According to r2SCAN meta-GGA, orthorhombic Y₆Mg₅Sn (space group Cmmm) has a C44 of 49.9 GPa, a C55 of 51.0 GPa and a C66 of 12.5 GPa.
At the r2SCAN meta-GGA level, hexagonal Nb₂VAlB₈ (space group P6/mmm) shows a wavelength at the reflectance minimum of 460 nm and a reflectance R(λ_dip) of 47 %.
According to r²SCAN+rVV10, triclinic C₁₂H₁₆N₆O₂₀Zn (space group P1̄) has a NN O–H separation of 0.97 Å, a NN C–H separation of 1.08 Å, a NN O–N separation of 1.22 Å, a NN C–O separation of 1.24 Å, a shortest C–C distance of 1.37 Å and a NN Zn–O separation of 2.02 Å.
According to r²SCAN+U, monoclinic Sr₂Ni₃F₁₀ (space group C2/m) has a G-modulus of 30.9 GPa, a Young's modulus (Y) of 82.8 GPa, a lateral contraction ratio ν of 0.34, a volumetric mass density of 4.85 g/cm³, a modulus of hydrostatic compression of 84.2 GPa and a universal anisotropy factor AU of 0.47.
According to r2SCAN meta-GGA, rhombohedral Y₈PSe₄S₃ (space group R3̄m) has a L* (CIELAB colour) of 77, an a* (CIELAB colour) of 3, a CIELAB b* (+ yellow, − blue) of 49 and a C* (CIELAB color) of 49.
According to r2SCAN meta-GGA, monoclinic Sr₃Pd₃Al (space group C2/m) has an E_f of -0.64 eV/atom.
According to r2SCAN meta-GGA, CoNi6Ga (space group P4/mmm) has a volume of 10.9 A^3/atom.
At the r2SCAN meta-GGA level, monoclinic Ag₂ZnAl (space group P2/m) shows a volume of 16.0 A^3/atom.
At the r2SCAN meta-GGA level, orthorhombic BiGaO₄ (space group Cmmm) shows an onset of interband transitions of 0.81 eV, a total solar absorptance of an opaque surface of 80 %, a daylight transmittance of a 10 nm film of 75 %, a bandwidth of hyperbolic dispersion of 0.00 eV and a mean ε2 over 800–2500 nm (interband only, no Drude term) of 1.2.
According to r2SCAN meta-GGA, tetragonal La₂NiRh₄Sn₃ (space group P4̄m2) has a net magnetic moment μ of 0.06 Bohr magnetons per atom.
According to r²SCAN+U, monoclinic La₄CoO₈ (space group C2/c) has an electron density-of-states effective mass of 2.2 m0, an effective conduction band density of states (300 K) of 8e+19 cm^-3, an E(next same-spin CB) − E(lowest CB) of 0.04 eV, an energy separation to the opposite-spin conduction band minimum of 0.18 eV, an effective mass of holes of 4.1 m0 and a valence band DOS mass of 5.9 m0.
At the r2SCAN meta-GGA level, NaEuAg2In4 (space group Amm2) shows a mean Bader basin volume V_Bader of Na of 10.0 Å3, a mean Bader basin volume V_Bader of Eu of 21.8 Å3, a mean Bader basin volume V_Bader of Ag of 25.1 Å3 and a mean Bader basin volume V_Bader of In of 28.2 Å3.
At the r2SCAN meta-GGA level, monoclinic CaSi(PO₄)₂ (space group C2/m) shows a Vzz(Ca) of -3.52 ×10²¹ V/m², an electric field gradient asymmetry η at the calcium nucleus of 0.69, a Ca NQCC (absolute value) of 3.48 MHz, a highest nuclear quadrupole resonance frequency of calcium of 0.707 MHz, a Vzz(Si) of -2.34 ×10²¹ V/m² and an electric field gradient asymmetry η at the silicon nucleus of 0.23.
At the r2SCAN meta-GGA level, La3Rh2Zn (space group P4/mmm) shows an interband imaginary permittivity ε″ at 3 eV of 13 and an interband imaginary permittivity ε″ at 5 eV of 9.8.
At the r2SCAN meta-GGA level, NbVIr6 (space group P-6m2) shows a Nb 4d contribution to N(EF) in states per eV per Nb atom of 0.13, a V 3d contribution to N(EF) in states per eV per V atom of 0.33 and an Ir 5d contribution to N(EF) in states per eV per Ir atom of 0.35.
At the r²SCAN+rVV10 shifted to the HSE06 gap level, tetragonal Cs₅AgI₄ (space group I4/mmm) shows a RI (long-wavelength limit) of 1.83, an ion-clamped dielectric constant of 3.35, an optical constant n at 589 nm of 2.26, a double refraction at long wavelengths of 0.033, a double refraction for 589 nm light of 0.483 and a direct-transition absorption onset at α = 1 × 10⁴ cm⁻¹ of 2.10 eV.